Calculated properties

## gas-phase reaction Ti(NMe2)3(NEt2) → Ti(NMe2)2(NEt2) + NMe2
a collision-limit estimate on CCSD(T)//PBE0-D3(BJ) results
remark: not checked against measurements
log10 of an upper bound on the high-pressure rate constant in s⁻¹ (200 °C): -19.0
log10 of an upper bound on the high-pressure rate constant in s⁻¹ (300 °C): -12.2
log10 of an upper bound on the high-pressure rate constant in s⁻¹ (400 °C): -7.5

## gas-phase reaction PbEt3 → PbEt2 + Et
a collision-limit estimate on CCSD(T)//PBE0-D3(BJ) results
remark: not checked against measurements
log10 of an upper bound on the high-pressure rate constant in s⁻¹ (200 °C): 9.5
log10 of an upper bound on the high-pressure rate constant in s⁻¹ (300 °C): 11.2
log10 of an upper bound on the high-pressure rate constant in s⁻¹ (400 °C): 12.4

## gas-phase reaction InCl2(OPh) → InCl2 + OPh
a collision-limit estimate on CCSD(T)//PBE0-D3(BJ) results
remark: not checked against measurements
log10 of an upper bound on the high-pressure rate constant in s⁻¹ (200 °C): -5.7
log10 of an upper bound on the high-pressure rate constant in s⁻¹ (300 °C): -1.4
log10 of an upper bound on the high-pressure rate constant in s⁻¹ (400 °C): 1.7

## the gas-phase reaction NbEtF4 → NbF4 + Et
a collision-limit estimate on r2SCAN-D4//PBE0-D3(BJ) results
remark: not checked against measurements
log10 of an upper bound on the high-pressure rate constant in s⁻¹ (200 °C): -4.1
log10 of an upper bound on the high-pressure rate constant in s⁻¹ (300 °C): 0.1
log10 of an upper bound on the high-pressure rate constant in s⁻¹ (400 °C): 3.0

## gas-phase reaction BBr3(PH3) → BBr3 + PH3
a collision-limit estimate on CCSD(T)//PBE0-D3(BJ) results
remark: not checked against measurements; at the collision or kT/h limit
log10 of an upper bound on the high-pressure rate constant in s⁻¹ (300 °C): 13.1

## the gas-phase reaction [ZnEtCl]2 → 2 ZnEtCl
a collision-limit estimate on r2SCAN-D4//PBE0-D3(BJ) results
remark: not checked against measurements
log10 of an upper bound on the high-pressure rate constant in s⁻¹ (200 °C): 10.1
log10 of an upper bound on the high-pressure rate constant in s⁻¹ (300 °C): 11.5
log10 of an upper bound on the high-pressure rate constant in s⁻¹ (400 °C): 12.5

## gas-phase reaction BMe2F → BMe2 + F
a collision-limit estimate on ωB97M(2)//PBE0-D3(BJ) results
remark: not checked against measurements
log10 of an upper bound on the high-pressure rate constant in s⁻¹ (200 °C): -60.5
log10 of an upper bound on the high-pressure rate constant in s⁻¹ (300 °C): -46.8
log10 of an upper bound on the high-pressure rate constant in s⁻¹ (400 °C): -37.2

## the gas-phase reaction Ge(NMe2)3(OH) → Ge(NMe2)3 + OH
a collision-limit estimate on ωB97M-V//PBE0-D3(BJ) results
remark: not checked against measurements
log10 of an upper bound on the high-pressure rate constant in s⁻¹ (200 °C): -29.3
log10 of an upper bound on the high-pressure rate constant in s⁻¹ (300 °C): -21.1
log10 of an upper bound on the high-pressure rate constant in s⁻¹ (400 °C): -15.3

## gas-phase reaction RhCp(CO)2 → Rh(CO)2 + Cp
a collision-limit estimate on ωB97M-V//PBE0-D3(BJ) results
remark: not checked against measurements; unsure, as CCSD(T) disagrees
log10 of an upper bound on the high-pressure rate constant in s⁻¹ (200 °C): -20.2
log10 of an upper bound on the high-pressure rate constant in s⁻¹ (300 °C): -13.1
log10 of an upper bound on the high-pressure rate constant in s⁻¹ (400 °C): -8.1

## the gas-phase reaction ScCl2(hmds) → ScCl2 + hmds, hmds: bis(trimethylsilyl)amido
a collision-limit estimate on PBE0-D3(BJ) results
remark: not checked against measurements
log10 of an upper bound on the high-pressure rate constant in s⁻¹ (200 °C): -32.3
log10 of an upper bound on the high-pressure rate constant in s⁻¹ (300 °C): -23.0
log10 of an upper bound on the high-pressure rate constant in s⁻¹ (400 °C): -16.5

## gas-phase reaction TiCl3(hmds) → TiCl3 + hmds, hmds: bis(trimethylsilyl)amido
a collision-limit estimate on r2SCAN-D4//PBE0-D3(BJ) results
remark: not checked against measurements
log10 of an upper bound on the high-pressure rate constant in s⁻¹ (200 °C): -19.5
log10 of an upper bound on the high-pressure rate constant in s⁻¹ (300 °C): -12.5
log10 of an upper bound on the high-pressure rate constant in s⁻¹ (400 °C): -7.6

## gas-phase reaction GeCl2(OH)2 → GeCl(OH)2 + Cl
a collision-limit estimate on CCSD(T)//PBE0-D3(BJ) results
remark: not checked against measurements
log10 of an upper bound on the high-pressure rate constant in s⁻¹ (200 °C): -26.2
log10 of an upper bound on the high-pressure rate constant in s⁻¹ (300 °C): -18.7
log10 of an upper bound on the high-pressure rate constant in s⁻¹ (400 °C): -13.4